Computed values

| crystal | space group | system | functional | interatomic distance d_B–N from the defect B, averaged over 3 adjacent N atoms [Å] |
|---|---|---|---|---|
| β-Si3N4 | P63/m | B on Si's site next to Si on N's site, charge +1, C1 symmetry | RPBE at r2SCAN's lattice | 1.526 |